Calculated properties

intermetallic Ca4AuIn (space group #11) / r2SCAN / bare plasma frequency ω_pl: 2.23 eV / rms Fermi velocity ⟨v_F²⟩^(1/2): 2.96 ×10⁵ m/s / resistivity–mean free path product (ρλ): 32.1 ×10⁻¹⁶ Ω m² / lowest Drude plasma frequency: 2.03 eV / maximum Drude plasma frequency: 2.49 eV / best-axis ρλ: 26.6 ×10⁻¹⁶ Ω m²
lanthanum platinum antimonide (La5PtSb2) (space group #55) / r2SCAN+rVV10 / bare plasma frequency ω_pl: 1.70 eV / rms Fermi velocity ⟨v_F²⟩^(1/2): 2.23 ×10⁵ m/s / resistivity–mean free path product (ρλ): 40.9 ×10⁻¹⁶ Ω m² / lowest Drude plasma frequency: 1.32 eV / maximum Drude plasma frequency: 2.02 eV / best-axis ρλ: 31.7 ×10⁻¹⁶ Ω m²